Simulation summary

Task: estimate the DFT (PBE) result for Mn substituting for Mo in Mo (Im-3m) (1 in 32).
Answer: substitutional energy 0.4 eV

Q: What does DFT-LDA give for I substituting for Se (next to 3 Sc) in Pb2Sc2Se5 (P-3m1) (1 in 20) (remark: doubtful: it includes the strain energy of another functional's geometry)?
A: The substitutional energy is -0.4 eV.

Task: estimate the DFT (PBE) result for Br substituting for I in Ba2AgO6I (Fm-3m) (1 in 4) (remark: doubtful: it includes the strain energy of another functional's geometry).
Answer: substitutional energy 2.0 eV

Q: What does optB86b-vdW give for N substituting for Ge in SiGe (Imm2) (under -1% of biaxial strain in the (001) plane ({100} on the underlying tetragonal axes), 1 in 16) (remark: doubtful: it includes the strain energy of another functional's geometry)?
A: The substitutional energy is -0.1 eV.